Computed values

At the r2SCAN+D3(BJ) level, Br_{S} (site 1 of 4) in WMo₂SnS₈ (P-6m2) (1 out of 24) shows a computed electronic gap between occupied and empty levels of 0.000 eV.

At the r2SCAN level, Tl_{Zn} in ZnGaAlS₄ (I-4) (1 out of 5) shows a computed electronic gap between occupied and empty levels of 0.391 eV.

At the r2SCAN-L level, Si substituting for S in 2H-MoS2 (P63/mmc) (1 in 16) shows a computed electronic gap between occupied and empty levels of 0.073 eV.

According to HSE06, Nb_{In} in wurtzite InAs (P6₃mc) (1 out of 18) has a computed electronic gap between occupied and empty levels of 0.316 eV and a highest spin magnetic moment among all atomic sites of 1.372 μB.

According to optB88-vdW, Pd_{Cu} in NbWMoCu (F-43m) (1 out of 8) has a computed electronic gap between occupied and empty levels of 0.000 eV.

At the rVV10 level, a neutral Te vacancy (next to 3 Mo) in WMo3S4Te4 (Pmm2) (24-atom cell) shows a computed electronic gap between occupied and empty levels of 0.000 eV.

According to GAM, Ga₆Ge₅ (R-3c) has a computed electronic gap between occupied and empty levels of 0.000 eV.

According to HSE06, Ag_{Ta} in trirutile Ta₂VO₆ (1 out of 8) (remark: not the ground state; doubtful) has a computed electronic gap between occupied and empty levels of 0.000 eV.

According to LDA, Ga_{Cd} in MgCdHg₂Te₄ (P-42m) (1 out of 4) has a computed electronic gap between occupied and empty levels of 0.000 eV.

According to r2SCAN, neutral Liᵢ in Ba₃Hf₂MnO₉ (P-3m1) (supercell size: 30 atoms) has a computed electronic gap between occupied and empty levels of 0.729 eV.

According to r2SCAN, Ge_{Mg} in MgB₄ (Pnma) (1 out of 8) has a computed electronic gap between occupied and empty levels of 0.171 eV.

According to DD-PBE0, Sc_{Mg} in rocksaline MgMoN₂ (12.5% Sc substitution) has a computed electronic gap between occupied and empty levels of 0.000 eV.